Relaxed structures from a DFT study of the gas-phase protolysis TaClF4 + HCl → TaCl2F3 + HF

They can include metastable forms and fragments. Learned potentials proposed many of the starting structures.

The reactants' complex (2 Cl, 4 F, 1 H and 1 Ta atoms, singlet), relaxed in ωB97X-D3(BJ):
8
pbc="F F F"
Ta 0.613 0.186 0.009
Cl 2.795 0.519 -0.477
F 0.761 -1.39 1.017
F 0.373 1.119 1.613
F -0.131 1.655 -0.891
F 0.006 -0.886 -1.417
Cl -2.107 -0.242 0.597
H -2.309 -0.962 -0.45
